Calculated properties

NaAgO (Pmmm), 1 + 1 superlattice / r2SCAN meta-GGA / energy of formation -0.86 eV/atom
NaLiTi4O6 (P-3m1), 2 + 2 superlattice / GGA-PBE / energy of formation -2.49 eV/atom